First-principles data

bare InP(110) following hydrogen adsorption, 12.2 × 10¹⁴ cm⁻² H added (periodic surface cell, 1.47 nm² in area) was studied in r²SCAN+rVV10 (remark: a rebuilt layer, which a real surface needn't reach; from a provisional projection), where its mean ICOHP of the intact back bonds to P before the modification (lifted surface In bonded to 2 H of the added atoms) equals -5.07 eV and its mean ICOHP of the intact back bonds to P after the modification (lifted surface In bonded to 2 H of the added atoms) equals -3.74 eV.